Relaxed structures from a DFT study of these cases:
- an O vacancy with added 2 H near the interface of amorphous La2O3 on amorphous HfO2
- an O vacancy near the interface of amorphous La2O3 on amorphous HfO2

They can include metastable forms and reference structures, such as a clean host or a free molecule. Learned potentials proposed many of the starting structures, and made any amorphous part.

A periodic cell (H2Hf40La36O133, charge -2), relaxed in r2SCAN:
211
Lattice="11 0 0 0 11 0 0 0 24.8596" pbc="T T T"
La 1.9 9.214 0.04
O 4.43 6.167 0.322
Hf 9.594 7.11 0.321
O 8.238 2.206 0.38
La 1.178 4.804 0.466
O 0.67 10.875 0.845
O 0.497 7.445 0.857
La 7.61 10.566 0.925
La 4.396 1.942 1.099
O 8.791 8.523 1.42
O 0.287 3.001 1.529
La 7.447 4.361 1.53
O 5.867 8.552 1.587
O 9.427 5.597 1.674
O 2.836 8.632 2.003
O 5.991 0.573 2.264
O 4.212 3.742 2.479
La 4.086 6.028 2.878
La 0.749 0.766 2.957
O 1.544 5.607 2.99
O 3.23 0.843 3.137
O 6.401 5.781 3.106
La 4.531 9.782 3.179
La 0.856 7.86 3.293
O 9.442 0.177 3.361
La 7.719 7.715 3.414
O 8.099 3.462 3.582
La 10.521 4.191 3.618
La 7.503 1.206 4.05
O 9.798 7.767 4.403
O 1.092 9.954 4.412
O 0.971 2.556 4.515
La 3.47 2.792 4.54
O 6.655 9.489 4.481
O 3.93 8.051 4.816
O 4.199 4.979 5.114
O 5.741 2.289 5.327
La 6.575 4.521 5.399
La 9.874 10.047 5.639
O 7.348 6.698 5.792
O 10.069 4.372 5.854
O 8.488 0.887 6.189
La 2.647 10.524 6.16
O 0.723 7.537 6.446
La 2.756 6.462 6.544
La 5.743 8.341 6.452
La 9.628 6.538 6.629
O 2.813 1.916 6.732
La 0.485 2.636 6.897
O 5.059 10.538 7.02
O 0.584 10.799 7.115
La 6.605 1.273 7.471
O 9.143 8.805 7.566
O 1.747 4.524 7.688
O 3.072 8.732 7.653
O 6.667 3.613 7.852
O 4.432 5.775 8.005
La 3.904 3.46 8.286
La 0.658 8.798 8.501
O 5.89 8.278 8.883
O 9.755 6.138 8.991
O 0.485 2.243 9.211
La 4.361 9.98 9.295
O 7.434 0.215 9.495
O 4.508 1.373 9.46
La 7.878 4.827 9.657
La 8.062 8.888 9.658
La 0.698 4.965 9.956
O 1.916 7.038 9.96
O 2.128 10.23 9.951
La 4.314 6.571 10.102
La 9.658 0.965 10.199
O 10.283 9.591 10.302
O 2.902 3.81 10.41
O 9.367 3.373 10.456
La 2.076 1.407 10.618
H 7.061 6.913 10.834
O 6.043 4.149 10.985
La 5.968 1.788 11.357
O 4.026 8.504 11.598
La 1.392 8.777 11.731
O 8.258 1.302 12.13
O 0.102 1.235 12.173
O 3.741 1.389 12.313
O 8.269 5.222 12.295
O 10.827 7.076 12.314
O 7.756 9.531 12.297
O 0.954 4.608 12.426
O 4.386 5.749 12.432
La 9.646 3.32 12.831
La 3.185 3.71 12.939
Hf 6.336 4.941 12.867
La 8.616 7.501 13.009
O 1.993 10.553 13.319
Hf 4.26 7.599 13.369
H 7.294 3.256 13.502
Hf 8.036 0.001 13.594
O 5.997 0.676 13.59
O 2.247 7.428 13.576
O 6.251 7.086 13.683
Hf 0.749 6.129 13.797
Hf 3.842 0.271 14.011
Hf 0.38 0.525 14.1
O 9.845 9.877 14.171
O 9.569 1.511 14.495
O 4.416 9.356 14.455
O 1.336 2.244 14.587
O 5.461 4.501 14.738
O 10.618 4.534 14.746
Hf 6.165 2.452 14.877
O 2.407 4.982 14.912
O 4.105 2.003 14.992
O 7.934 5.843 14.983
O 10.323 7.209 14.985
O 4.439 7.014 15.52
O 7.628 8.878 15.494
O 7.489 0.738 15.638
Hf 6.538 7.042 15.772
O 2.729 10.848 15.925
Hf 1.126 3.654 15.956
Hf 9.692 8.843 16.037
O 8.13 3.331 16.072
O 0.005 0.104 16.206
Hf 4.12 4.874 16.192
Hf 9.41 5.355 16.208
Hf 3.958 9.053 16.445
O 5.123 0.014 16.457
Hf 9.27 1.433 16.588
O 5.405 2.97 16.879
O 2.887 3.392 16.907
O 0.428 5.643 16.908
Hf 6.84 10.24 17.019
O 8.796 7.151 17.118
Hf 3.76 1.502 17.176
O 10.679 2.898 17.181
O 2.221 8.348 17.194
O 5.933 5.553 17.315
O 5.751 8.416 17.26
O 8.835 10.446 17.42
Hf 1.435 10.34 17.529
O 3.351 6.032 17.694
O 10.838 8.947 17.703
Hf 7.102 3.6 17.826
O 1.844 1.353 18.078
O 8.726 4.851 18.11
O 7.938 1.792 18.202
Hf 1.422 6.6 18.312
O 3.49 10.295 18.269
O 1.416 4.515 19.041
Hf 4.854 6.241 19.018
O 6.237 10.328 18.975
O 4.592 1.683 19.148
O 10.137 1.037 19.247
Hf 0.562 2.63 19.178
Hf 8.881 6.519 19.196
O 8.451 8.508 19.222
Hf 9.844 10.003 19.309
O 0.933 10.247 19.545
O 6.851 6.509 19.743
O 10.847 6.972 19.657
O 6.995 3.389 19.846
O 4.418 4.554 19.884
Hf 4.46 10.789 19.944
O 2.7 6.654 20.127
O 4.773 7.967 20.086
Hf 6.679 8.651 20.165
O 9.924 3.325 20.321
Hf 8.433 1.859 20.353
Hf 5.235 2.834 20.806
O 8.434 10.736 20.776
O 1.704 2.614 20.861
Hf 2.412 4.684 20.855
O 10.32 9.131 21.248
O 3.145 9.665 21.175
O 9.065 5.888 21.306
O 5.731 9.976 21.417
O 0.626 5.231 21.519
Hf 1.208 9.958 21.464
O 4.109 1.068 21.66
O 6.699 1.685 21.656
Hf 3.59 7.655 21.845
O 7.55 7.976 21.829
Hf 10.796 7.04 21.95
O 3.701 3.5 22.071
Hf 10.104 4.054 22.284
O 6.082 4.254 22.284
O 9.087 2.199 22.421
O 1.518 8.141 22.432
Hf 7.32 5.952 22.453
Hf 8.557 9.594 22.537
O 2.962 5.861 22.619
O 1.062 0.449 22.684
O 5.346 6.706 22.68
Hf 2.436 2.042 22.853
Hf 4.973 10.727 23.128
O 0.641 3.147 23.372
O 8.367 4.41 23.385
O 9.701 8.12 23.381
Hf 7.244 2.586 23.489
Hf 4.475 4.782 23.633
O 10.593 5.769 23.682
O 4.089 8.836 23.659
O 6.678 9.456 23.85
O 9.053 10.774 23.969
O 3.33 0.592 24.123
O 6.035 0.998 24.208
O 3.046 3.441 24.45
O 7.396 6.637 24.413
La 10.442 1.495 24.581
Hf 5.671 7.764 24.639
O 5.843 3.635 24.733

A periodic cell (H2Hf40La36O133, charge -1, net moment 1 μB), relaxed in r2SCAN:
211
Lattice="11 0 0 0 11 0 0 0 24.8596" pbc="T T T"
La 1.948 9.169 0.073
La 1.22 4.719 0.33
O 4.434 6.16 0.297
Hf 9.647 7.104 0.339
O 8.271 2.179 0.367
O 0.57 7.348 0.855
La 7.619 10.562 0.938
O 0.704 10.839 0.863
La 4.354 1.952 1.106
O 8.864 8.522 1.439
O 0.309 3.038 1.499
La 7.535 4.353 1.497
O 5.899 8.567 1.58
O 9.457 5.636 1.734
O 2.875 8.568 2.029
O 5.983 0.611 2.253
O 3.782 3.802 2.381
La 4.026 6.046 2.877
La 0.714 0.793 2.962
O 6.359 5.725 3.061
O 3.215 0.837 3.158
La 4.537 9.795 3.197
O 9.425 0.175 3.344
La 0.77 7.933 3.311
La 7.689 7.7 3.402
O 8.115 3.47 3.561
O 1.549 5.814 3.632
La 10.56 4.272 3.679
La 7.504 1.226 4.039
O 1.044 10.001 4.442
O 0.928 2.572 4.533
La 3.417 2.816 4.531
O 9.724 7.819 4.453
O 6.639 9.482 4.467
O 3.917 8.114 4.865
O 4.245 4.965 5.077
O 5.723 2.302 5.296
La 6.578 4.527 5.339
La 9.825 10.063 5.668
O 7.308 6.701 5.77
O 9.977 4.377 5.881
O 8.455 0.919 6.2
La 2.606 10.551 6.166
La 2.641 6.461 6.398
O 0.638 7.605 6.5
La 5.703 8.327 6.462
La 9.569 6.561 6.65
O 2.774 1.955 6.734
La 0.436 2.643 6.916
O 5.022 10.552 7.019
O 0.527 10.852 7.149
La 6.555 1.28 7.455
O 9.053 8.827 7.603
O 1.672 4.562 7.665
O 2.996 8.779 7.674
O 6.536 3.605 7.94
O 4.33 5.851 7.929
La 3.882 3.517 8.236
La 0.621 8.834 8.517
O 5.834 8.293 8.899
O 9.666 6.111 9.015
O 0.488 2.314 9.258
La 4.297 10.002 9.273
O 7.375 0.26 9.545
O 4.464 1.395 9.473
La 7.817 4.799 9.677
La 7.992 8.895 9.676
La 0.665 4.997 9.931
La 4.226 6.616 10.04
O 1.857 7.085 9.984
O 2.067 10.292 9.979
La 9.672 0.95 10.2
O 2.93 3.946 10.383
O 10.218 9.571 10.354
O 9.289 3.333 10.475
La 2.096 1.459 10.626
H 6.928 6.837 10.86
O 6.058 4.048 11.164
La 6.025 1.71 11.307
O 3.999 8.55 11.583
La 1.381 8.802 11.74
O 0.104 1.252 12.175
O 8.285 1.278 12.155
O 3.779 1.476 12.329
O 8.317 5.274 12.313
O 10.855 7.066 12.319
O 7.711 9.535 12.306
O 0.981 4.601 12.424
O 4.441 5.803 12.405
La 9.652 3.304 12.828
La 3.209 3.805 12.842
Hf 6.414 5.058 12.91
La 8.685 7.566 13.003
Hf 4.281 7.642 13.34
O 2.014 10.585 13.304
H 7.217 3.24 13.469
O 6.011 0.686 13.605
O 2.276 7.43 13.573
Hf 8.046 10.979 13.612
O 6.295 7.119 13.663
Hf 0.772 6.129 13.802
Hf 3.843 0.296 14.004
Hf 0.391 0.534 14.094
O 9.86 9.859 14.134
O 4.438 9.382 14.446
O 9.585 1.507 14.516
O 1.354 2.231 14.595
O 5.411 4.418 14.633
O 10.631 4.532 14.732
Hf 6.206 2.394 14.942
O 2.432 4.977 14.887
O 4.14 1.987 15.026
O 7.901 5.793 14.956
O 10.32 7.205 14.981
O 4.49 7.017 15.493
O 7.653 8.905 15.473
O 7.507 0.727 15.652
Hf 6.582 7.073 15.773
Hf 1.147 3.653 15.947
O 2.751 10.842 15.928
Hf 9.72 8.87 16.039
O 8.112 3.301 16.057
O 0.008 0.029 16.187
Hf 4.141 4.867 16.163
Hf 9.419 5.372 16.177
Hf 3.979 9.06 16.434
O 5.148 0.017 16.483
Hf 9.292 1.422 16.615
O 5.435 2.968 16.881
O 2.912 3.396 16.896
O 0.439 5.645 16.887
Hf 6.856 10.234 17.043
O 8.764 7.155 17.082
Hf 3.769 1.494 17.181
O 10.698 2.885 17.161
O 2.245 8.341 17.176
O 5.949 5.543 17.269
O 5.772 8.418 17.26
O 8.855 10.426 17.424
Hf 1.453 10.316 17.534
O 3.366 6.024 17.659
O 10.86 8.911 17.715
Hf 7.124 3.612 17.835
O 1.852 1.341 18.057
O 8.761 4.848 18.077
O 7.934 1.782 18.196
Hf 1.437 6.591 18.3
O 3.505 10.28 18.273
O 1.429 4.502 19.019
Hf 4.864 6.237 18.991
O 6.262 10.316 18.993
O 4.608 1.668 19.148
O 10.144 1.023 19.191
Hf 0.579 2.617 19.165
Hf 8.895 6.505 19.187
O 8.473 8.493 19.219
Hf 9.864 9.986 19.317
O 0.949 10.242 19.551
O 6.865 6.499 19.694
O 10.861 6.946 19.651
O 7.029 3.389 19.849
O 4.453 4.545 19.853
Hf 4.479 10.77 19.95
O 2.723 6.636 20.105
O 4.793 7.946 20.087
Hf 6.698 8.626 20.166
Hf 8.449 1.837 20.348
O 9.943 3.296 20.308
O 1.726 2.595 20.839
Hf 5.263 2.824 20.79
Hf 2.435 4.668 20.831
O 8.472 10.723 20.785
O 10.342 9.101 21.247
O 3.164 9.641 21.174
O 9.075 5.855 21.295
O 5.75 9.951 21.421
O 0.648 5.205 21.51
Hf 1.229 9.93 21.47
O 6.715 1.666 21.643
O 4.128 1.047 21.661
Hf 3.614 7.634 21.847
O 7.578 7.945 21.823
Hf 10.818 7.016 21.941
O 3.731 3.491 22.032
Hf 10.111 4.032 22.268
O 6.116 4.229 22.297
O 9.098 2.18 22.412
O 1.541 8.11 22.431
Hf 7.353 5.934 22.481
Hf 8.576 9.568 22.547
O 2.983 5.836 22.607
O 1.082 0.433 22.675
O 5.377 6.679 22.678
Hf 2.479 2.006 22.816
Hf 4.999 10.704 23.135
O 0.655 3.128 23.356
O 8.392 4.386 23.408
O 9.728 8.095 23.386
Hf 7.257 2.561 23.491
Hf 4.51 4.766 23.618
O 10.604 5.737 23.666
O 4.114 8.812 23.657
O 6.704 9.436 23.848
O 9.074 10.745 23.979
O 3.353 0.569 24.126
O 6.053 0.985 24.205
O 3.072 3.39 24.379
O 7.426 6.621 24.435
La 10.473 1.453 24.568
Hf 5.692 7.745 24.65
O 5.851 3.621 24.762

A periodic cell (H2Hf40La36O133, charge +2), relaxed in r2SCAN:
211
Lattice="11 0 0 0 11 0 0 0 24.8596" pbc="T T T"
La 1.997 9.208 0.086
O 8.287 2.197 0.345
La 1.21 4.737 0.304
O 4.428 6.2 0.278
Hf 9.695 7.164 0.335
O 0.615 7.397 0.836
La 7.616 10.611 0.913
O 0.731 10.859 0.888
La 4.392 1.977 1.099
La 7.625 4.396 1.381
O 8.901 8.577 1.435
O 0.318 3.052 1.508
O 5.927 8.632 1.566
O 9.534 5.678 1.713
O 2.916 8.577 2.06
O 6.042 0.664 2.316
O 3.798 3.801 2.383
La 4.006 6.052 2.788
La 0.771 0.813 2.976
O 6.391 5.778 2.975
O 3.266 0.855 3.182
La 4.579 9.814 3.227
La 0.807 7.968 3.302
O 9.472 0.21 3.421
La 7.733 7.769 3.368
O 8.13 3.497 3.482
La 10.62 4.285 3.653
O 1.574 5.852 3.66
La 7.584 1.272 4.066
O 1.002 2.613 4.537
La 3.46 2.806 4.537
O 9.755 7.846 4.454
O 6.652 9.459 4.533
O 1.091 10.026 4.476
La 6.6 4.615 5.048
O 4.267 5.033 4.97
O 3.888 8.227 4.984
O 5.81 2.403 5.505
La 9.885 10.058 5.679
O 7.359 6.663 5.76
O 10.013 4.331 5.869
La 2.651 10.415 6.217
O 8.563 0.939 6.254
La 2.674 6.375 6.35
O 0.717 7.599 6.488
La 5.728 8.23 6.498
La 9.627 6.529 6.583
O 2.798 1.847 6.691
La 0.475 2.569 6.893
O 5.072 10.413 7.124
O 0.586 10.791 7.197
La 6.621 1.133 7.446
O 9.121 8.783 7.638
O 1.711 4.484 7.69
O 3.106 8.508 7.841
O 4.44 5.632 7.913
La 3.906 3.362 8.226
La 0.643 8.765 8.528
O 6.482 3.026 8.873
O 9.639 6.002 8.935
O 5.949 8.038 9.076
O 0.553 2.311 9.341
La 4.334 9.83 9.353
O 7.422 0.104 9.559
O 4.32 1.188 9.567
La 7.81 4.792 9.699
La 8.079 8.821 9.66
La 0.566 4.89 9.897
La 3.952 6.569 9.932
O 1.688 7.045 10.032
O 2.065 10.226 9.988
La 9.725 0.95 10.231
O 3.246 4.099 10.419
O 10.232 9.608 10.416
O 9.407 3.543 10.624
La 2.159 1.334 10.729
H 5.053 4.108 10.988
La 6.097 1.569 11.085
O 5.883 3.955 11.499
O 3.91 8.572 11.56
O 7.787 6.005 11.754
La 1.307 8.841 11.771
O 8.318 1.384 12.14
O 0.089 1.258 12.237
O 7.684 9.691 12.343
O 3.874 1.617 12.361
O 1.013 4.626 12.431
O 4.525 5.919 12.409
O 10.79 7.063 12.357
La 9.841 3.238 12.901
La 3.211 3.873 12.879
Hf 6.435 5.346 13.062
La 8.717 7.808 13.073
O 2.075 10.735 13.216
Hf 4.227 7.742 13.328
H 7.309 3.468 13.517
Hf 8.08 0.12 13.644
O 6.071 0.908 13.625
O 2.233 7.509 13.603
O 6.266 7.33 13.717
Hf 0.751 6.178 13.827
Hf 3.897 0.396 14.019
O 9.904 9.907 14.131
Hf 0.469 0.551 14.193
O 4.444 9.468 14.419
O 5.306 4.348 14.524
O 9.608 1.517 14.563
O 1.296 2.337 14.611
O 10.607 4.599 14.732
O 7.855 5.837 14.762
O 2.419 5.052 14.899
Hf 6.257 2.478 15.038
O 10.29 7.262 15.012
O 4.156 2.06 15.061
O 7.652 9.039 15.447
O 4.485 7.072 15.489
O 7.512 0.837 15.695
Hf 6.602 7.205 15.805
O 2.687 10.893 15.874
Hf 1.138 3.747 16.012
O 8.049 3.404 16.051
Hf 9.358 5.44 16.134
Hf 9.71 8.952 16.067
O 10.983 0.03 16.222
Hf 4.135 4.943 16.154
O 5.115 0.08 16.428
Hf 3.95 9.125 16.405
Hf 9.305 1.459 16.713
O 5.464 3.012 16.901
O 2.927 3.466 16.895
O 0.373 5.694 16.883
O 8.599 7.191 16.99
Hf 6.826 10.325 17.047
Hf 3.754 1.551 17.193
O 10.677 2.941 17.16
O 5.941 5.598 17.215
O 2.239 8.392 17.18
O 5.755 8.509 17.231
O 8.828 10.45 17.436
O 3.339 6.064 17.637
Hf 1.448 10.349 17.564
O 10.85 8.917 17.733
Hf 7.114 3.711 17.895
O 1.84 1.397 18.025
O 8.781 4.906 18.056
O 7.888 1.85 18.196
O 3.502 10.351 18.237
Hf 1.41 6.631 18.302
O 1.417 4.532 18.988
Hf 4.825 6.28 18.986
O 6.253 10.363 18.985
O 10.109 1.063 19.066
O 4.604 1.71 19.141
Hf 0.576 2.652 19.173
Hf 8.881 6.522 19.225
O 8.476 8.506 19.2
Hf 9.851 10.017 19.327
O 6.839 6.525 19.638
O 0.93 10.324 19.564
O 10.854 6.968 19.652
O 4.456 4.57 19.825
O 7.045 3.448 19.883
Hf 4.469 10.808 19.95
O 2.723 6.662 20.076
O 4.783 7.982 20.078
Hf 6.691 8.652 20.146
Hf 8.439 1.867 20.35
O 9.945 3.305 20.303
O 1.727 2.625 20.83
Hf 5.258 2.86 20.793
Hf 2.433 4.698 20.819
O 8.487 10.763 20.772
O 3.153 9.671 21.147
O 10.345 9.125 21.237
O 9.063 5.868 21.279
O 5.748 9.98 21.402
O 0.644 5.223 21.492
Hf 1.225 9.962 21.48
O 6.706 1.682 21.631
O 4.128 1.079 21.653
Hf 3.62 7.67 21.849
O 7.575 7.961 21.788
Hf 10.83 7.043 21.938
O 3.73 3.525 22.021
Hf 10.112 4.053 22.269
O 6.123 4.256 22.295
O 9.089 2.208 22.396
O 1.544 8.139 22.432
Hf 7.357 5.963 22.499
Hf 8.57 9.587 22.54
O 2.99 5.866 22.578
O 1.092 0.46 22.689
O 5.388 6.709 22.678
Hf 2.488 2.035 22.819
Hf 5.012 10.738 23.122
O 0.652 3.151 23.353
O 8.398 4.409 23.427
O 9.712 8.107 23.363
Hf 7.261 2.579 23.473
Hf 4.512 4.794 23.609
O 4.129 8.847 23.638
O 10.61 5.767 23.652
O 6.719 9.462 23.824
O 9.093 10.761 23.964
O 3.374 0.6 24.122
O 6.069 1.004 24.212
O 3.079 3.416 24.374
O 7.434 6.649 24.447
La 10.494 1.457 24.571
Hf 5.706 7.78 24.646
O 5.859 3.651 24.752

A periodic cell (H2Hf40La36O133, charge +2), relaxed in r2SCAN:
211
Lattice="11 0 0 0 11 0 0 0 24.8596" pbc="T T T"
La 2.004 9.204 0.093
O 8.288 2.199 0.348
La 1.214 4.729 0.318
O 4.43 6.207 0.279
Hf 9.704 7.166 0.342
O 0.622 7.398 0.849
La 7.623 10.609 0.919
O 0.741 10.862 0.88
La 4.389 1.981 1.101
La 7.634 4.402 1.374
O 8.896 8.571 1.441
O 0.312 3.052 1.512
O 5.927 8.634 1.572
O 9.548 5.675 1.714
O 2.921 8.575 2.067
O 6.04 0.659 2.313
O 3.757 3.81 2.375
La 4.012 6.049 2.794
La 0.766 0.81 2.969
O 6.394 5.771 2.979
O 3.263 0.862 3.169
La 4.579 9.819 3.233
La 0.815 7.963 3.318
O 9.462 0.188 3.386
La 7.727 7.767 3.377
O 8.138 3.495 3.469
La 10.605 4.293 3.668
O 1.577 5.854 3.716
La 7.594 1.275 4.048
O 0.972 2.611 4.533
La 3.445 2.804 4.538
O 9.75 7.83 4.457
O 6.641 9.45 4.549
O 1.093 10.025 4.473
O 4.277 5.023 4.966
O 3.869 8.222 4.989
La 6.607 4.592 5.052
O 5.807 2.371 5.463
La 9.886 10.05 5.669
O 7.344 6.645 5.779
O 9.942 4.322 5.879
O 8.604 0.961 6.236
La 2.654 10.394 6.228
La 2.654 6.347 6.337
O 0.714 7.599 6.49
La 5.7 8.2 6.512
La 9.611 6.533 6.598
O 2.772 1.825 6.676
La 0.418 2.526 6.876
O 5.059 10.385 7.137
O 0.586 10.769 7.191
La 6.633 1.079 7.415
O 1.645 4.466 7.64
O 9.092 8.806 7.606
O 4.418 5.582 7.919
O 3.126 8.472 7.872
La 3.835 3.322 8.241
La 0.658 8.756 8.525
O 6.456 2.984 8.782
O 9.527 6.115 8.968
O 5.952 7.985 9.1
O 0.467 2.256 9.315
La 4.364 9.838 9.389
O 7.401 0.096 9.543
O 4.273 1.213 9.572
La 7.697 4.743 9.583
La 8.1 8.762 9.636
La 0.537 4.865 9.864
La 3.942 6.531 9.922
O 1.663 7.032 10.046
O 2.082 10.204 9.992
La 9.656 0.916 10.224
O 2.975 4.042 10.368
O 10.231 9.609 10.402
O 9.395 3.665 10.611
La 2.104 1.325 10.726
La 6.05 1.764 11.064
O 6.211 4.077 11.453
O 3.913 8.543 11.534
H 8.967 5.991 11.573
O 8.012 6.127 11.715
La 1.304 8.818 11.749
O 8.287 1.473 12.119
O 0.048 1.231 12.237
O 3.846 1.667 12.356
O 0.96 4.642 12.422
O 4.554 5.899 12.381
O 10.686 7.046 12.366
O 7.689 9.777 12.352
La 3.198 3.936 12.758
La 9.865 3.236 12.881
Hf 6.461 5.268 13.035
La 8.699 7.974 13.207
O 2.065 10.742 13.202
Hf 4.248 7.732 13.304
O 2.236 7.467 13.541
Hf 8.059 0.225 13.625
O 6.056 0.963 13.62
H 7.357 3.464 13.621
O 6.294 7.314 13.653
Hf 0.719 6.184 13.818
Hf 3.882 0.432 14.004
Hf 0.454 0.542 14.191
O 9.883 9.947 14.156
O 4.421 9.482 14.382
O 5.337 4.377 14.49
O 9.602 1.543 14.571
O 1.281 2.328 14.589
O 10.594 4.611 14.73
O 7.886 5.858 14.77
O 2.416 5.044 14.873
O 10.329 7.312 15.044
O 4.157 2.08 15.076
Hf 6.257 2.494 15.059
O 4.491 7.073 15.445
O 7.658 9.007 15.472
O 7.504 0.844 15.698
Hf 6.584 7.183 15.786
O 2.685 10.912 15.868
Hf 1.134 3.741 15.977
O 8.047 3.408 16.086
Hf 4.117 4.932 16.129
Hf 9.73 8.978 16.117
O 10.981 0.02 16.232
Hf 9.368 5.447 16.157
O 5.114 0.08 16.422
Hf 3.943 9.143 16.378
Hf 9.292 1.48 16.732
O 5.445 3.051 16.906
O 2.908 3.472 16.892
O 0.382 5.691 16.88
O 8.636 7.194 17.025
Hf 6.82 10.311 17.039
Hf 3.754 1.561 17.192
O 10.682 2.953 17.153
O 5.942 5.612 17.191
O 2.24 8.406 17.164
O 5.736 8.503 17.208
O 8.817 10.46 17.448
O 3.344 6.068 17.607
Hf 1.455 10.363 17.577
O 10.863 8.931 17.775
Hf 7.104 3.733 17.912
O 1.844 1.407 18.027
O 8.784 4.905 18.075
O 7.868 1.864 18.208
O 3.505 10.362 18.231
Hf 1.413 6.629 18.299
O 10.1 1.086 19.042
O 1.421 4.545 18.992
Hf 4.821 6.293 18.968
O 6.254 10.352 18.977
O 4.616 1.715 19.137
Hf 0.582 2.667 19.168
Hf 8.888 6.538 19.224
O 8.484 8.524 19.216
Hf 9.851 10.042 19.344
O 6.838 6.536 19.617
O 0.929 10.366 19.579
O 10.863 6.966 19.655
O 4.469 4.578 19.812
O 7.054 3.466 19.9
Hf 4.474 10.814 19.947
O 2.736 6.665 20.058
O 4.786 7.985 20.076
Hf 6.692 8.651 20.149
O 9.957 3.31 20.311
Hf 8.442 1.885 20.355
O 1.735 2.635 20.825
Hf 5.262 2.868 20.793
Hf 2.441 4.707 20.817
O 8.5 10.786 20.786
O 3.157 9.676 21.141
O 10.352 9.131 21.24
O 9.068 5.873 21.287
O 5.754 9.986 21.4
O 0.654 5.229 21.498
Hf 1.231 9.97 21.486
O 4.131 1.084 21.649
O 6.707 1.689 21.633
Hf 3.63 7.679 21.848
O 7.581 7.963 21.79
Hf 10.837 7.047 21.941
O 3.737 3.533 22.018
Hf 10.118 4.062 22.276
O 6.128 4.263 22.302
O 9.09 2.22 22.402
O 1.553 8.142 22.432
Hf 7.364 5.967 22.508
Hf 8.575 9.59 22.545
O 3.003 5.874 22.568
O 1.097 0.469 22.691
O 5.396 6.717 22.682
Hf 2.492 2.042 22.815
Hf 5.017 10.746 23.122
O 0.657 3.155 23.355
O 8.404 4.415 23.44
O 9.719 8.111 23.368
Hf 7.263 2.584 23.477
Hf 4.516 4.801 23.611
O 4.134 8.854 23.637
O 10.618 5.772 23.657
O 6.724 9.466 23.825
O 9.098 10.762 23.968
O 3.381 0.608 24.119
O 6.074 1.009 24.213
O 3.083 3.422 24.369
O 7.438 6.654 24.456
La 10.496 1.461 24.57
Hf 5.71 7.786 24.649
O 5.859 3.656 24.758
